Calculated properties

TiN(100), starting from the clean surface, with 5.6 N per nm² each exchanged for 3 F, 0.71 nm² supercell | r2SCAN+rVV10 (remark: a rebuilt layer, which a real surface needn't reach; from a provisional projection) | mean ICOHP of the intact back bonds to N before the modification (surface Ti bonded to 1 F of the added atoms) -3.11 eV | mean ICOHP of the intact back bonds to N after the modification (surface Ti bonded to 1 F of the added atoms) -3.42 eV
AlN(10-10) slab, initially bare, with Cl surface coverage of 13.0 atoms per square nanometre, 0.93 nm² supercell | r2SCAN+rVV10 (remark: a rebuilt layer, which a real surface needn't reach; from a provisional projection) | mean ICOHP of the intact back bonds to N before the modification (lifted surface Al bonded to 3 Cl of the added atoms) -7.38 eV | mean ICOHP of the intact back bonds to N after the modification (lifted surface Al bonded to 3 Cl of the added atoms) -6.04 eV
initially bare β-Si3N4(10-10), after replacing 1.5 N per nm² by 3 Cl each, 1.32 nm² cell | r2SCAN+rVV10 (remark: a rebuilt layer, which a real surface needn't reach; from a provisional projection) | mean ICOHP of the intact back bonds to N before the modification (surface Si bonded to 1 Cl of the added atoms) -8.17 eV | mean ICOHP of the intact back bonds to N after the modification (surface Si bonded to 1 Cl of the added atoms) -8.36 eV